HISS run on near-interface Ge vacancy in a pseudomorphic Si₀.₅Ge₀.₅/Si(001) heterostructure, 4.9 Å into the Si0.5Ge0.5 from interface 1, at a site bonded to 2 Ge + 2 Si (remark: one site in one model; shallow levels aren't counted) finished: equilibrium trap charge state with the Fermi level at E_v of Si₀.₅Ge₀.₅ = 0.00 e, most stable defect charge when the Fermi energy is at the bottom of the Si₀.₅Ge₀.₅ conduction band = -2 e
HISS run on interstitial H near the interface of HfO2/SiO2 on Si0.5Ge0.5(001) strained to Si, 0.3 Å into the Si0.5Ge0.5 from interface 1, the upper (001) face of Si0.5Ge0.5 against SiO2, bonded to 1 Ge + 1 Si at charge +1, bonded to 1 Si at charge -1 (remark: one site in one model; shallow levels aren't counted) finished: equilibrium trap charge state with the Fermi level at E_v of Si₀.₅Ge₀.₅ = 1 e, most stable defect charge when the Fermi energy is at the bottom of the Si₀.₅Ge₀.₅ conduction band = -1 e
r²SCAN run on Si₂Ge≡Si• centre near the interface of SiO₂ on Si₀.₅Ge₀.₅(001) pseudomorphically strained to Si, 0.8 Å into the Si0.5Ge0.5 from interface 2 (remark: one site in one model; shallow levels aren't counted) finished: equilibrium trap charge state with the Fermi level at E_v of Si₀.₅Ge₀.₅ = 0.00 e, most stable defect charge when the Fermi energy is at the bottom of the Si₀.₅Ge₀.₅ conduction band = -1 e